First-principles data

formula  space group  functional  signed distance to the hull of all other phases (positive above) [meV per atom]
POCl₂F  Pnma  r²SCAN+rVV10  22